Crystal & Space group & Method & Result \\
\hline
trigonal MnSnVCl6 & No. 163 & r²SCAN+U+rVV10 & magnitude of the Mn spin magnetic moment with spin-orbit coupling 4.49 μB; magnitude of the V spin magnetic moment with spin-orbit coupling 2.48 μB \\
orthorhombic Fe2PdPt & No. 65 & r2SCAN & magnitude of the Fe spin magnetic moment with spin-orbit coupling 3.28 μB; magnitude of the Pd spin magnetic moment with spin-orbit coupling 0.38 μB; magnitude of the Pt spin magnetic moment with spin-orbit coupling 0.42 μB; total spin moment (SOC included) 7.08 μB per formula unit \\
orthorhombic Ra2PuN3 & No. 63 & r2SCAN & magnitude of the Pu spin magnetic moment with spin-orbit coupling 2.10 μB \\
MgW4O12 & P-42m & r²SCAN+U & magnitude of the W spin magnetic moment with spin-orbit coupling 0.21 μB \\
K2PaSi3O9 & P63/m & r2SCAN & magnitude of the Pa spin magnetic moment with spin-orbit coupling 0.75 μB \\
tetragonal TiPt5Be4 & No. 123 & r2SCAN & magnitude of the Ti spin magnetic moment with spin-orbit coupling 0.60 μB \\
Li4UF8 & Pnma & r²SCAN+U & magnitude of the U spin magnetic moment with spin-orbit coupling 1.57 μB; total spin moment (SOC included) 1.90 μB per formula unit \\
trigonal TlCuMn2Cl8 & No. 147 & r²SCAN+U+rVV10 & magnitude of the Cu spin magnetic moment with spin-orbit coupling 0.71 μB; magnitude of the Mn spin magnetic moment with spin-orbit coupling 4.16 μB; total spin moment (SOC included) 8.00 μB per formula unit \\
monoclinic CsWF6 & No. 15 & r²SCAN+U & magnitude of the W spin magnetic moment with spin-orbit coupling 0.43 μB; total spin moment (SOC included) 0.96 μB per formula unit \\
orthorhombic Mg2PuN3 & No. 62 & r2SCAN & magnitude of the Pu spin magnetic moment with spin-orbit coupling 2.57 μB; magnitude of the N spin magnetic moment with spin-orbit coupling 0.11 μB \\
monoclinic KNaPu2Br8 & No. 10 & r²SCAN+rVV10 & magnitude of the Pu spin magnetic moment with spin-orbit coupling 4.61 μB \\
monoclinic Ba2NpAmO6 & No. 12 & r²SCAN+U & magnitude of the Np spin magnetic moment with spin-orbit coupling 1.87 μB; magnitude of the Am spin magnetic moment with spin-orbit coupling 5.00 μB; total spin moment (SOC included) 7.71 μB per formula unit \\
CrPd5Au2 & I4/mmm & r2SCAN & magnitude of the Cr spin magnetic moment with spin-orbit coupling 3.63 μB; total spin moment (SOC included) 4.22 μB per formula unit \\
K2PtNpO6 & I4/mmm & r2SCAN & magnitude of the Pt spin magnetic moment with spin-orbit coupling 0.32 μB; magnitude of the Np spin magnetic moment with spin-orbit coupling 0.26 μB; magnitude of the O spin magnetic moment with spin-orbit coupling 0.10 μB; total spin moment (SOC included) 0.69 μB per formula unit \\
Gd2Ir2Cu & Immm & r2SCAN & magnitude of the Gd spin magnetic moment with spin-orbit coupling 7.04 μB; total spin moment (SOC included) 14.35 μB per formula unit \\
trigonal SrAcOsO6 & No. 163 & r2SCAN & magnitude of the Os spin magnetic moment with spin-orbit coupling 0.42 μB; total spin moment (SOC included) 0.92 μB per formula unit \\
Li2UHf2S6 & C2/m & r2SCAN & magnitude of the U spin magnetic moment with spin-orbit coupling 2.15 μB \\
Fe3SnGe & R-3m & r2SCAN & magnitude of the Fe spin magnetic moment with spin-orbit coupling 2.56 μB; magnitude of the Ge spin magnetic moment with spin-orbit coupling 0.16 μB; total spin moment (SOC included) 7.07 μB per formula unit \\
Ni3Pt2 & Fdd2 & r2SCAN & magnitude of the Ni spin magnetic moment with spin-orbit coupling 0.87 μB; magnitude of the Pt spin magnetic moment with spin-orbit coupling 0.34 μB; total spin moment (SOC included) 3.08 μB per formula unit \\
Rb3Li2PuF9 & P-3m1 & r²SCAN+U & magnitude of the Pu spin magnetic moment with spin-orbit coupling 3.34 μB; total spin moment (SOC included) 3.84 μB per formula unit \\
rhombohedral Mn2Ti3Sn(PO4)6 & No. 146 & r²SCAN+U & magnitude of the Mn spin magnetic moment with spin-orbit coupling 4.33 μB \\
monoclinic CuNpCl6 & No. 12 & r²SCAN+rVV10 & magnitude of the Cu spin magnetic moment with spin-orbit coupling 0.55 μB; magnitude of the Np spin magnetic moment with spin-orbit coupling 2.66 μB; total spin moment (SOC included) 1.88 μB per formula unit \\
triclinic CsPt(SO4)2 & No. 2 & r2SCAN & magnitude of the Pt spin magnetic moment with spin-orbit coupling 0.31 μB \\
Ba3U2NpO9 & P-3m1 & r²SCAN+U & magnitude of the U spin magnetic moment with spin-orbit coupling 1.55 μB; magnitude of the Np spin magnetic moment with spin-orbit coupling 2.46 μB; total spin moment (SOC included) 6.69 μB per formula unit \\
tetragonal InTiIrO6 & No. 102 & r2SCAN & magnitude of the Ir spin magnetic moment with spin-orbit coupling 0.68 μB \\
Rb2BaU2S7 & I4/mmm & r²SCAN+rVV10 & magnitude of the U spin magnetic moment with spin-orbit coupling 1.05 μB \\
monoclinic Cr2Co3Ir3 & No. 6 & r2SCAN & magnitude of the Cr spin magnetic moment with spin-orbit coupling 2.61 μB; magnitude of the Co spin magnetic moment with spin-orbit coupling 1.90 μB; magnitude of the Ir spin magnetic moment with spin-orbit coupling 0.53 μB; total spin moment (SOC included) 1.42 μB per formula unit \\
cubic Na10EuSn12 & No. 217 & r2SCAN & magnitude of the Eu spin magnetic moment with spin-orbit coupling 6.84 μB \\
orthorhombic RbNiUS3 & No. 63 & r2SCAN & magnitude of the Ni spin magnetic moment with spin-orbit coupling 0.68 μB; magnitude of the U spin magnetic moment with spin-orbit coupling 1.60 μB; total spin moment (SOC included) 0.91 μB per formula unit \\
monoclinic EuNpO4 & No. 15 & r²SCAN+U & magnitude of the Eu spin magnetic moment with spin-orbit coupling 5.96 μB; magnitude of the Np spin magnetic moment with spin-orbit coupling 1.63 μB; total spin moment (SOC included) 7.85 μB per formula unit \\
monoclinic V2FePt2 & No. 12 & r2SCAN & magnitude of the V spin magnetic moment with spin-orbit coupling 1.43 μB; magnitude of the Fe spin magnetic moment with spin-orbit coupling 2.89 μB; total spin moment (SOC included) 0.38 μB per formula unit \\
monoclinic CuUO4 & No. 14 & r²SCAN+U & magnitude of the Cu spin magnetic moment with spin-orbit coupling 0.69 μB \\